DFT results

Q: What does rev-vdW-DF2//r2SCAN+rVV10 give for XeF2 adsorbed on chlorinated rutile TiO2(110), with 2.6 terminal Cl and 2.6 bridging Cl per nm² (coverage 0.87 per nm², reacted: split into Xe (unbound) and 2 × F (on Ti), 2 Xe-F bonds opened) (remark: not checked against measurements; depends on the slab's thickness; other products may be lower)?
A: The reactive adsorption energy E$_{ads}$ vs. gas-phase adsorbate (more negative = stronger binding) is -3.41 eV.